When Sc3RhPt2Ga3 intermetallic (P-62m) is calculated with r2SCAN meta-GGA, the CIE 1976 lightness is 76, the CIELAB a* is -5, the CIELAB yellow-blue coordinate b* is 4 and the C* (CIELAB color) is 6. When LaCu3Ga2 intermetallic (Cmmm) is calculated with r2SCAN meta-GGA, the CIE 1976 lightness is 80, the CIELAB a* is 4, the CIELAB yellow-blue coordinate b* is 6 and the C* (CIELAB color) is 7. We ran r2SCAN meta-GGA on Mg3PdGa intermetallic (Pmmn) and found that its CIE 1976 lightness is 87, its CIELAB a* is 0.00, its CIELAB yellow-blue coordinate b* is -2 and its C* (CIELAB color) is 2. When Sc5As4Te (Immm) is calculated with r2SCAN meta-GGA, the CIE 1976 lightness is 69, the CIELAB a* is -1, the CIELAB yellow-blue coordinate b* is -2 and the C* (CIELAB color) is 2. We ran r2SCAN meta-GGA on WRh6Pt2 intermetallic (C2/m) and found that its CIE 1976 lightness is 89, its CIELAB a* is 0.00, its CIELAB yellow-blue coordinate b* is 2 and its C* (CIELAB color) is 2. When MgAu8In2 intermetallic (Immm) is calculated with r2SCAN meta-GGA, the CIE 1976 lightness is 88, the CIELAB a* is 2, the CIELAB yellow-blue coordinate b* is 9 and the C* (CIELAB color) is 9. When ErAuAl intermetallic (Pnma) is calculated with r2SCAN meta-GGA, the CIE 1976 lightness is 78, the CIELAB a* is 2, the CIELAB yellow-blue coordinate b* is 9 and the C* (CIELAB color) is 9. We ran r2SCAN meta-GGA on LaNiIn4 intermetallic (Pmma) and found that its CIE 1976 lightness is 81, its CIELAB a* is 2, its CIELAB yellow-blue coordinate b* is 1 and its C* (CIELAB color) is 3. We ran r2SCAN meta-GGA on Co2Pd2AsP (P4mm) and found that its CIE 1976 lightness is 75, its CIELAB a* is -1, its CIELAB yellow-blue coordinate b* is 6 and its C* (CIELAB color) is 6. We ran r2SCAN meta-GGA on Ca2Au15Bi2 intermetallic (R-3m) and found that its CIE 1976 lightness is 84, its CIELAB a* is -1, its CIELAB yellow-blue coordinate b* is 8 and its C* (CIELAB color) is 8. We ran r2SCAN meta-GGA on CaLaPt4 (F-43m) and found that its CIE 1976 lightness is 80, its CIELAB a* is 2, its CIELAB yellow-blue coordinate b* is 9 and its C* (CIELAB color) is 9. We ran r2SCAN meta-GGA on Ni3Pt intermetallic (I4/mmm) and found that its CIE 1976 lightness is 87, its CIELAB a* is 0.00, its CIELAB yellow-blue coordinate b* is -1 and its C* (CIELAB color) is 1.